With PBEsol, we obtain for WGe2 (I4/mmm) a density of states within about 0.2 eV of the Fermi level of 0.281 states/eV per atom and a mean Fermi velocity of 4.631 10⁵ m/s.
With PET-MAD-S 1.6 (machine-learned potential), we obtain for Sn2Si2SSe7 (P1, No. 1) a shear modulus (Hill average) of 13.12 GPa, a Young's modulus (Hill average) of 32.51 GPa, a highest zone-centre vibration of the computed cell of 489.2 cm⁻¹, an energy of mixing from Sn4SSe7 and Si4SSe7 in the C2 structure of -14.39 meV/atom, a Poisson's ratio (Hill average) of 0.238 and a longitudinal speed of sound in a polycrystal of 2.996 km/s.